Calculated properties

Nb3WCN3 (P3m1), O substituting for N (site 1 of 3), 1 in 12 by LDA (remark: doubtful: it includes the strain energy of another functional's geometry) => substitution energy -1.49 eV